crystal	system	theory	remark	result
hydroxylated monoclinic HfO2(-111), with 2.3 terminal OH and 2.3 bridging OH per nm²	I atom (in I3Si; bonded to Si, and to Hf of the surface) of reacted SiI4 (split into I3Si (on Hf and O) and I (on Hf)), coverage 0.76 per nm²	PBEsol ΔSCF on r2SCAN+rVV10 geometries	not checked against measurements; other products may be lower	I 3d5/2 XPS chemical shift referenced to the I atom bonded to Si in the free SiI4 molecule -0.87 eV
bare InP(110)	I atom (bonded to In of the surface) of reacted SiH2I2 (split into H2ISi (on In and P) and I (on In)), coverage 0.68 per nm²	r2SCAN ΔSCF on r2SCAN+rVV10 geometries	not checked against measurements; other products may be lower	I 3d5/2 XPS chemical shift referenced to the I atom bonded to Si in the free SiH2I2 molecule -2.85 eV; initial-state contribution to the iodine 3d5/2 chemical shift from iodine bonded to silicon in SiH2I2 vapour -0.96 eV; final-state term of ΔBE(I 3d5/2) vs. gas-phase SiH2I2 (reference I bonded to Si) -1.89 eV
clean MgO(100) slab	I atom (bonded to Si, and to Mg of the surface; one of 2 alike) of intact adsorbed SiH2I2, coverage = 0.71/nm2	PBEsol ΔSCF on r2SCAN+rVV10 geometries	not checked against measurements	I 3d5/2 XPS chemical shift referenced to the I atom bonded to Si in the free SiH2I2 molecule -2.73 eV
bare Ge(100), with buckled dimers (p(2×2))	I atom (bonded to Hf, and to Ge of the surface; I-Hf 2.86 Å, I-surface Ge 2.92 Å; one of 2 alike) of intact adsorbed HfI4, coverage 0.78 per nm²	r2SCAN ΔSCF on r2SCAN+rVV10 geometries	not checked against measurements	I 3d5/2 XPS chemical shift referenced to the I atom bonded to Hf in the free HfI4 molecule -1.55 eV; initial-state contribution to the iodine 3d5/2 chemical shift from iodine bonded to hafnium in HfI4 vapour 0.46 eV; final-state term of ΔBE(I 3d5/2) vs. gas-phase HfI4 (reference I bonded to Hf) -2.01 eV
hydroxyl-terminated wurtzite ZnO(0001) with bridging OH at a surface density of 5.6 nm⁻²	I atom (in I3Sn; bonded to Sn) of the adsorbed product of the step O-H* + SnI4 → O-SnI3* + HI, coverage = 0.92/nm2	HSE06 ΔSCF on r2SCAN+rVV10 geometries	not checked against measurements; the slab has an unscreened polarization field; the product may have lower forms; less sure, as electrons probably drifted into a level that the hole pulls down	I 3d5/2 XPS chemical shift referenced to the I atom bonded to Sn in the free SnI4 molecule -2.83 eV
clean CoSi2(111) with the surface stacking sequence Si/Co/Si	I atom (bonded to Co and Si of the surface) of reacted HfI4 (split into HfI3 (on Co and Si) and I (on Co and Si)), coverage = 0.91/nm2	PBEsol ΔSCF on r2SCAN+rVV10 geometries	not checked against measurements; other products may be lower	I 3d5/2 binding energy shift relative to I bonded to Hf in gas-phase HfI4 (work function of the adsorbate-free surface added) -1.75 eV
hydroxylated α-Al2O3(0001) slab carrying 15.3 bridging OH groups per square nanometer of surface	I atom (bonded to In; accepting 2 H bonds from O; one of 3 alike) of intact adsorbed InI3, coverage = 0.73/nm2	HSE06 ΔSCF on r2SCAN+rVV10 geometries	not checked against measurements	I 3d5/2 XPS chemical shift referenced to the I atom bonded to In in the free InI3 molecule -3.11 eV
clean TiN(100) slab	I atom (in I3Si; bonded to Si, and to Ti of the surface; one of 2 alike) of reacted SiI4 (split into I3Si (on Ti) and I (on Ti)), coverage = 0.86/nm2	PBEsol ΔSCF on r2SCAN+rVV10 geometries	not checked against measurements; other products may be lower	I 3d5/2 binding energy shift relative to I bonded to Si in gas-phase SiI4 (work function of the adsorbate-free surface added) -3.43 eV